Simulation summary

| Crystal | Method | Remark | Result |
|---|---|---|---|
| HCN* → CN* + H* on the Si-terminated NiSi2(111) surface | rev-vdW-DF2 | this method missed its lab check | activation energy from the adsorbed reactant 0.82 eV; transition-state energy relative to the gas-phase reactant -0.02 eV |
| SiCl4(ads) → SiCl3(ads) + Cl(ads) on the Ir(111) surface | RPBE//rev-vdW-DF2 | the saddle is mainly another motion than the bond's breaking; the reactant is unbound in this method, so this means little | activation energy from the adsorbed reactant 1.06 eV |
| decomposition of surface-bound Ti(CH3NCH2) to Ti* and CH3NCH2* on Si/Ti-terminated Ti5Si3 (0001) | rev-vdW-DF2 | this method missed its lab check | activation energy from the adsorbed reactant 0.64 eV |
| reaction Al(C2H5)2(Cp)* → Al(C2H5)2* + (Cp)* on Al-terminated RuAl(100) | r2SCAN+rVV10//rev-vdW-DF2 | the same calculation in rev-vdW-DF2 missed its lab check | activation energy from the adsorbed reactant 0.35 eV; transition-state energy relative to the gas-phase reactant -1.42 eV |
| bond scission of adsorbed AlH(CH3)Cl that gives AlHCl* and CH3* on the Al-terminated (110) surface of Al3Ti | optB88-vdW//rev-vdW-DF2 | the same calculation in rev-vdW-DF2 missed its lab check; the saddle is mainly another motion than the bond's breaking | activation energy from the adsorbed reactant 0.56 eV; transition-state energy relative to the gas-phase reactant -1.20 eV |
| elementary step CCHC* + * → CHC* + C* on Rh(211) | rev-vdW-DF2 | this method missed its lab check | activation energy from the adsorbed reactant 1.06 eV |
| SiBr2CH3(a) → CH3(a) + SiBr2(a) on the Si-terminated (111) surface of TiSi2 with the C54 structure | optB88-vdW//rev-vdW-DF2 | the same calculation in rev-vdW-DF2 missed its lab check | activation energy from the adsorbed reactant 0.96 eV |
| CH3* → CH2* + H* on N/Ti-terminated TiN(100) | optB88-vdW//rev-vdW-DF2 | the same calculation in rev-vdW-DF2 missed its lab check; a much lower path may exist | activation energy from the adsorbed reactant 2.18 eV |